{"formula": "Ni6Ge3Sb", "sg": "Amm2", "xc": "DFT (r2SCAN)", "theoretical band-gap energy [eV]": 0.0}
{"formula": "LiCaLuMg3N4", "sg": "Pm", "xc": "hybrid DFT (HSE06)", "theoretical band-gap energy [eV]": 3.3}